Calculated properties

One HF molecule in a-SiO$_{2}$ (single-cell bottleneck in a ring containing 10 silicon and 10 oxygen atoms, center-to-nearest-atom distance 2.52 Å in the pristine glass, closest approach 2.42 Å between H and O) was studied in PBE0-D3(BJ) on r2SCAN+rVV10 geometries (remark: not checked against measurements; a learned potential made the glass; a lower path may be missing), where its barrier to permeation (highest point of the easiest path through the glass, relative to the free gas) equals -0.17 eV and its barrier to diffusion (highest point of the easiest path through the glass, relative to the lowest site) equals 0.24 eV. Within r2SCAN+rVV10//rev-vdW-DF2, the reaction MoNI3* → MoNI2* + I* on Mo/N-terminated β-Mo2N(001) (remark: the same calculation in rev-vdW-DF2 missed its lab check; the program warned about an electronic state) is found to have an activation barrier from the adsorbed reactant of 0.04 eV. An O atom (bonded to 4 Hf at 2.07 to 2.30 Å; 2.1 Å from the defect's centre; 5.2 Å into the monoclinic HfO2 from the interface) at interstitial H (charge -1; 4.5 Å into the monoclinic HfO2 from the interface) in a stack of m-HfO$_{2}$(001)/a-SiO$_{2}$ heterostructure was studied in PBEsol ΔSCF on HSE06 geometries (remark: atoms' shifts narrowly missed their lab check; one small model of the interface), where its core-level O 1s binding-energy shift (relative to the same atom without the defect) equals -0.50 eV, its initial-state part of the O 1s shift (relative to the same atom without the defect) equals -0.47 eV and its final-state (screening) part of the O 1s shift (relative to the same atom without the defect) equals -0.03 eV. near-interfacial V_O in an amorphous Al$_{2}$O$_{3}$/InGa$_{3}$Zn$_{2}$O$_{8}$ bilayer, both layers amorphous (z = 2.6 Å into amorphous InGa$_{3}$Zn$_{2}$O$_{8}$, with z = 0 at interface 1) was studied in TASK (remark: one site in one model; a metastable level in HSE06; the same calculation in HSE06 missed its lab check), where its transition level above valence band of amorphous InGa3Zn2O8 (+1/0) equals 1.06 eV. Within r2SCAN+rVV10, one In adatom on free-standing monolayer h-BN with a four-atom hole (one N and its three neighbours) whose 6 rim atoms each carry one H (remark: not checked against measurements) is found to have a barrier to pass through the sheet from where it lands of 1.63 eV. gaseous MoMe⁺ (cation of: methylmolybdenum) was studied in ωB97M-V//ωB97X-D3(BJ), where its ground-state spin multiplicity equals 5. The etch step *RuO2 + *Cl → RuO2Cl(g) (the Ru is an adatom, and takes Cl from the terrace) on Ru(0001) whose terrace holds 6.0 Cl atoms per nm² (cell area 1.01 nm²) was studied in RPBE//r2SCAN+rVV10 (remark: not checked against measurements; no saddle was found; the open-shell product is less sure), where its activation barrier (from the start of the path) equals 2.16 eV and its overall barrier (largest rise from any state to a later one, desorption included) equals 2.20 eV. Within r2SCAN meta-GGA, Zr on Ti's site in rutile TiO2 in P42/mnm (charge 0, atom: Ti with 6 O at 1.92 to 1.99 Å, 3.0 Å from the defect) is found to have a Bader charge of Ti (ground state) of 2.33 e and a change in the Bader charge of Ti (from the perfect crystal) of -0.01 e.